Simulation summary

the reaction Ru(CH2CHCHCH2)(PhEt)* → Ru(CH2CHCHCH2)* + PhEt* on Ru(0001) (PhEt: ethylbenzene) was studied in optB88-vdW//rev-vdW-DF2 (remark: this method puts whole depositions too far uphill), where its reaction energy E_rxn, non-interacting separate adsorbates equals -0.91 eV.
Mg-Ta co-doped h-BN-like AlN (16.7% Mg, 8.33% Ta of cation sites), constrained to be planar (pinned to the wurtzite polymorph's (0001) surface mesh, biaxial in-plane strain of +2%, cation disorder from a single Al36Mg8Ta4N48 SQS) was studied in r2SCAN+rVV10, where its effective coordination number (ECN) of Al equals 4.0, its average bond length of Al equals 1.888 Å, its effective coordination number (ECN) of Mg equals 4.4, its average bond length of Mg equals 2.020 Å, its effective coordination number (ECN) of Ta equals 4.4 and its average bond length of Ta equals 1.969 Å.
The etch step CH3F(g) → CH3 (on 3 Cu) + F (on 3 Cu) (CH3F breaking its C-F bond) on Cu(111) at zero adsorbate coverage (in-plane supercell area: 0.88 nm2) was studied in r2SCAN+rVV10 (remark: not checked against measurements), where its adsorption energy of the unreacted molecule (negative = exothermic) equals -0.28 eV and its reaction energy with the separated reactants as the zero of energy equals -0.93 eV.
Within DFT-r2SCAN, interstitial-type H defect near the interface of a monoclinic HfO2(001) layer on non-crystalline SiO2 (in m-HfO2, 4.7 Å from interface 1, coordinated to 1 O for q = +1 and 3 Hf for q = -1) (remark: one site in one model; the same calculation in HSE06 missed its lab check) is found to have a trap energy above the monoclinic HfO2 valence band, +1/-1 transition of 3.23 eV.